Simulation summary

formula  symmetry  case  functional  remark  result  experiment
GdEuO2Br  C2/m  -  DFT-PBE  -  largest atomic moment 6.72 μB; magnetisation 0.00 T; size of the spin polarisation at Fermi level 100 %; lead of parallel spins over the best other order -23 meV per magnetic atom  -
AlSb  F-43m  -  DFT (r2SCAN)  -  net moment 0.00 μB/atom  -
HgZn2Cl6  C2/m  gap: HSE06, wavelength: 589, thickness: 500  r2SCAN+rVV10 with independent particles and HSE06's gap, where absorption reaches 1 per μm  by direct transitions alone, 0.45 eV above the indirect gap  photon energy at which absorption reaches 1 per μm 4.69 eV  -
wurtzite CuH  -  -  DFT (r2SCAN)  -  density 6.81 g/cm³; energy above competing phases 116 meV/atom; cohesive energy 3.00 eV/atom  density 6.38 g/cm³ (298 K)